Q: What does HSE06 at r²SCAN's lattice give for a pair made of the O self-interstitial and a H interstitial (O_i–H_i) in α-quartz SiO2 (P3221) (charge -1, C1 symmetry)?
A: The d(H–O) at the defect is 0.954 Å, the d(H···O) from the defect H to the closest acceptor it faces is 2.124 Å and the shortest O–Si bond length at the defect is 1.578 Å.

Task: estimate the PBEsol at r²SCAN's lattice result for Ca on Hf's site next to interstitial H in monoclinic HfO2 (P21/c) (charge -1, C1 symmetry).
Answer: d(H–O) at the defect 1.024 Å and d(H···O) from the defect H to the closest acceptor it faces 1.626 Å

Task: estimate the HSE06 at r²SCAN's lattice result for a pair made of a H interstitial and a missing Ti atom (H_i–v_Ti) in anatase TiO2 (I41/amd) (charge -3, C1 symmetry).
Answer: d(H–O) at the defect 0.980 Å and d(H···O) from the defect H to the closest acceptor it faces 1.769 Å

Task: estimate the r²SCAN result for a pair made of a H interstitial and a Mg-on-Zn substitution (H_i–Mg_Zn) in ZnO (charge +1, Cs symmetry).
Answer: d(H–O) at the defect 0.966 Å, d(H···O) from the defect H to the closest acceptor it faces 2.591 Å, interatomic distance d_Mg–O from the defect Mg, averaged over 4 adjacent O atoms 1.962 Å and total spin moment m_spin 0 Bohr magnetons

Task: estimate the HSE06 at r²SCAN's lattice result for a pair made of a H interstitial and a missing Al atom (H_i–v_Al) in α-Al2O3 (charge -2, C1 symmetry).
Answer: d(H–O) at the defect 0.982 Å and d(H···O) from the defect H to the closest acceptor it faces 2.148 Å

Task: estimate the HSE06 at r²SCAN's lattice result for a pair made of a H interstitial and a Sc-on-Hf substitution (H_i–Sc_Hf) in ordered Hf0.5Zr0.5O2 (Pc) (polar orthorhombic phase, Hf and Zr in alternate (001) planes, charge +1, C1 symmetry).
Answer: d(H–O) at the defect 0.972 Å and d(H···O) from the defect H to the closest acceptor it faces 1.884 Å